Calculated properties

RhCoAl2 (space group P4/mmm) (-1.5% uniaxial strain along [100]) was studied in PBE, where its minimum optical phonon frequency ω_min at the Γ point (imaginary modes negative) equals 166.8 cm^-1.

HgLiP (space group F4̄3m) ((111)-plane biaxial strain: +3%, cell clamped out of plane) was studied in PET-MAD-S 1.6+D3(BJ) (machine-learned potential), where its minimum optical phonon frequency ω_min at the Γ point (imaginary modes negative) equals 119.3 cm^-1.

tetragonal palladium oxide (space group P4₂/mmc) was studied in PBEsol, where its minimum optical phonon frequency ω_min at the Γ point (imaginary modes negative) equals 154.4 cm^-1.

Br₂CsK (space group P3̄m1) (biaxially strained by +0.75% in the (0001) plane) was studied in PET-OMat-S (machine-learned potential), where its minimum optical phonon frequency ω_min at the Γ point (imaginary modes negative) equals 46.31 cm^-1.

Pb₂SSe (space group P4/nmm) was studied in r2SCAN+rVV10, where its minimum optical phonon frequency ω_min at the Γ point (imaginary modes negative) equals 13.80 cm^-1.

CdPb₃S₅Sn (space group I4mm) was studied in PET-OMAD-S (machine-learned potential), where its minimum optical phonon frequency ω_min at the Γ point (imaginary modes negative) equals -59.86 cm^-1.

Within PET-MAD-S 1.6 (machine-learned potential), epsilon-iron monosilicide (biaxially strained by +1% in the (111) plane) is found to have a minimum optical phonon frequency ω_min at the Γ point (imaginary modes negative) of 202.5 cm^-1.

Within PBE, xenotime-type scandium phosphate (biaxially strained by +1% in the (001) plane) is found to have a minimum optical phonon frequency ω_min at the Γ point (imaginary modes negative) of 132.2 cm^-1, a direction-averaged optical dielectric constant of 3.778, a direction-averaged n(0) of 1.944 and a birefringence Δn (n_e − n_o) of 0.167.

Within PBE, BeCd₂SSe₂ (space group I4̄m2) is found to have a minimum optical phonon frequency ω_min at the Γ point (imaginary modes negative) of 47.31 cm^-1.

Within PBE, C₄TaV₃ (space group Pm3̄m) is found to have a minimum optical phonon frequency ω_min at the Γ point (imaginary modes negative) of 185.3 cm^-1.

AsAuBiI (space group R3m) (in the AuBiAsBr lattice) was studied in SevenNet-0+D3(BJ) (machine-learned potential), where its minimum optical phonon frequency ω_min at the Γ point (imaginary modes negative) equals -29.09 cm^-1.

alpha-gallium oxide (space group R3̄c) was studied in PET-OMat-S (machine-learned potential), where its minimum optical phonon frequency ω_min at the Γ point (imaginary modes negative) equals 136.2 cm^-1.

Within PBE, CdS₈Zn₇ (space group P3m1) ([0001], [11̄00] shear strain component = +3.6%) is found to have a minimum optical phonon frequency ω_min at the Γ point (imaginary modes negative) of 28.96 cm^-1, a direction-averaged optical dielectric constant of 6.004 and a direction-averaged n(0) of 2.450.

Within PBEsol, HgMg₄S₅ (space group R3m) is found to have a minimum optical phonon frequency ω_min at the Γ point (imaginary modes negative) of 28.14 cm^-1.

Within MACE-MPA-0 (machine-learned potential), CNV₈ (space group P4/mmm) is found to have a minimum optical phonon frequency ω_min at the Γ point (imaginary modes negative) of 76.37 cm^-1.

Within PBE, a two-dimensional (2D) nanosheet of thallium bromide (biaxially strained in plane by +3.2%) is found to have a minimum optical phonon frequency ω_min at the Γ point (imaginary modes negative) of 19.85 cm^-1.

LaIrSi3 (space group I4mm) was studied in MACE-MPA-0 (machine-learned potential), where its minimum optical phonon frequency ω_min at the Γ point (imaginary modes negative) equals 104.0 cm^-1.

2H-silver indium oxide (space group P6₃/mmc) was studied in PBEsol, where its minimum optical phonon frequency ω_min at the Γ point (imaginary modes negative) equals 28.86 cm^-1.

scandium niobate (space group P4̄m2) was studied in PBEsol, where its minimum optical phonon frequency ω_min at the Γ point (imaginary modes negative) equals -142.5 cm^-1.

Within PBEsol, PtAg4 (space group Immm) is found to have a minimum optical phonon frequency ω_min at the Γ point (imaginary modes negative) of 60.50 cm^-1.

Ge₄Si₃Ta (space group Amm2) was studied in GFN1-xTB (tight binding), where its minimum optical phonon frequency ω_min at the Γ point (imaginary modes negative) equals 25.66 cm^-1.

SrBi2O6 (space group P-31m) (-3% uniaxial strain along [0001]) was studied in MACE-MPA-0 (machine-learned potential), where its minimum optical phonon frequency ω_min at the Γ point (imaginary modes negative) equals 77.97 cm^-1.

CNTa₂Ti₄ (space group P3̄m1) was studied in PET-OMat-S (machine-learned potential), where its minimum optical phonon frequency ω_min at the Γ point (imaginary modes negative) equals 19.43 cm^-1.

Within CHGNet 0.3.0 (machine-learned potential), indium manganite (space group R3m) (remark: not the ground state) is found to have a minimum optical phonon frequency ω_min at the Γ point (imaginary modes negative) of 124.5 cm^-1.

Within LDA, a two-dimensional (2D) nanosheet of hafnium diselenide is found to have a minimum optical phonon frequency ω_min at the Γ point (imaginary modes negative) of 96.42 cm^-1.

Within PBEsol, Hf₃N₄V (space group Pm3̄m) (remark: doubtful) is found to have a minimum optical phonon frequency ω_min at the Γ point (imaginary modes negative) of 135.5 cm^-1.

PbSnSeTe (space group R3m) (-3.6% biaxial strain in the (0001) plane, other dimensions held) was studied in PBEsol, where its minimum optical phonon frequency ω_min at the Γ point (imaginary modes negative) equals 68.17 cm^-1.

Within Tersoff (force field), Ge₅Si₃ (space group P3m1) ((0001)-plane biaxial strain: +1.5%, cell clamped out of plane) is found to have a minimum optical phonon frequency ω_min at the Γ point (imaginary modes negative) of 77.75 cm^-1.

Within MACE-MPA-0 (machine-learned potential), Al₄CoPt (space group I422) is found to have a minimum optical phonon frequency ω_min at the Γ point (imaginary modes negative) of 127.2 cm^-1.

Cu₂GaInO₄ (space group P6̄m2) (+0.75% uniaxial strain parallel to [0001]) was studied in SevenNet-l3i5+D3(BJ) (machine-learned potential), where its minimum optical phonon frequency ω_min at the Γ point (imaginary modes negative) equals 28.77 cm^-1.

monoclinic InSe (space group C2/m) was studied in r2SCAN+rVV10, where its minimum optical phonon frequency ω_min at the Γ point (imaginary modes negative) equals 61.11 cm^-1.

titanium monosilicide (space group Cmmm) was studied in PBE, where its minimum optical phonon frequency ω_min at the Γ point (imaginary modes negative) equals 115.6 cm^-1.